| Formula | Case | Theory | Remark | Result |
|---|---|---|---|---|
| amorphous HfO2/amorphous SiO2 heterostructure | heterointerface 2 | TASK | one small model of the interface; the same calculation in HSE06 missed its lab check | ΔEV, EV(a-HfO2) − EV(a-SiO2) 0.48 eV; conduction-band discontinuity ΔEc, amorphous SiO2 minus amorphous HfO2 2.70 eV |
| adsorbate-free Ir(111) | Cl atom (bonded to 3 Ir of the surface) of reacted SiMe3Cl (split into C3H9Si (on Ir) and Cl (on Ir)), adsorbed at a surface density of 0.98 × 10¹⁴ per cm² | r2SCAN ΔSCF on r2SCAN+rVV10 geometries | its lab check passed, but had no case like this; other products may be lower | Cl 2p3/2 binding energy (referenced to the Fermi level, calibrated to one measured line) 198.78 eV |